| Compound | Symmetry | System | Method | Remark | Result |
|---|---|---|---|---|---|
| Ba2ThCu2S5 (barium thorium copper sulfide) | C2/m, #12 | (010) facet, 6.1 Å film | HSE06 | - | theoretical direct gap E_g,dir 1.415 eV |
| PdIn2 | I4/mcm | - | HSE12 | - | electronic DOS in a window of about ±0.4 eV centered on the Fermi energy 0.322 states/eV per atom |
| molybdite (MoO3) | - | Li_Mo, 12.5% Li | SCAN0 | - | theoretical E_LUMO − E_HOMO 2.591 eV; net magnetic moment of the simulation cell (spin only) 1 Bohr magnetons; largest local magnetic moment (spin contribution) 0.895 Bohr magnetons |
| Sn2Ge3SeTe4 | Imm2 | - | PET-OMat-S (machine-learned potential) | - | formation energy per atom -0.18 eV atom⁻¹ |
| MgCu2SnSe4 (magnesium copper tin selenide) | P-42m, #111 | I_Se, 1 in 16 | LDA | doubtful: the average over energy may be far from the value at the Fermi level itself, and can even change the other way | electronic DOS in a window of about ±0.4 eV centered on the Fermi energy 0.154 states/eV per atom |
| (10-10)-oriented Pd6Ge2Sb surface | P-62m, #189 | 12.3 Å film | HSE03 | - | theoretical band gap 0.00 eV |
| Ag2CuAl2 | R3m | - | EAM (force field) | - | average volume per atom 16.0 Å³/atom |
| Co-Ni-Zn compound CoNi2Zn | I4/mmm, #139 | (100) facet, 3.5 Å film | SOGGA | - | electronic DOS in a window of about ±0.2 eV centered on the Fermi energy 1.503 states/eV per atom; spin polarisation of the electronic states near the Fermi level -72.48 %; largest local magnetic moment (spin contribution) 1.785 Bohr magnetons |
| CdIn2O4 (cadmium indium oxide) | I4_1/amd, #141 | Tl_Cd, 1 in 4 | DD-r²SCANH | doubtful | net magnetic moment of the simulation cell (spin only) 0.500 Bohr magnetons; largest local magnetic moment (spin contribution) 0.098 Bohr magnetons |
| Mo2VSe6 (molybdenum vanadium selenide) | Cm, #8 | neutral interstitial vanadium, 27-atom cell, from the pure elements | r²SCAN+rVV10 | - | E_form -0.96 eV |
| Pb3CdSSe3 | - | Pb_Cd[0] in a sheet, 32-atom cell | HISS | doubtful | CBM depth below vacuum 3.07 eV |
| AgZnGaS3 (silver zinc gallium sulfide) | Cm, #8 | (010) facet, 7.6 Å film | r2SCAN | - | theoretical direct gap E_g,dir 2.425 eV |
| orthorhombic MgGeN2 | Pna21 | Pd substituting for Ge, 1 in 8 | LDA | - | net magnetic moment of the simulation cell (spin only) 2 Bohr magnetons; largest local magnetic moment (spin contribution) 0.740 Bohr magnetons |
| (010)-oriented Fe2P2O7 surface | C2/m, #12 | 4.0 Å film | PBEsol+SOC | doubtful: it includes the strain energy of another functional's geometry | surface energy γ 0.62 J/m2 |
| V-Cr-Mn compound V4CrMn3 | P4/mmm, #123 | (110) facet, 6.0 Å film | PBEsol | doubtful | net spin moment 0.23 Bohr magnetons per atom |
| MnTa2F12 (manganese tantalum fluoride) | - | 2D sheet | r2SCAN | - | largest local magnetic moment (spin contribution) 4.434 Bohr magnetons |